First-principles data

Calculations on Li2 Pd1(303̄1) (space group P6/mmm) with DFT-r2SCAN yield a γ_surf of 0.80 J/m2. With DFT-r2SCAN, we obtain for Ge1 Nb1 Pt1(112) (space group Pnma) a γ_surf of 1.51 J/m2.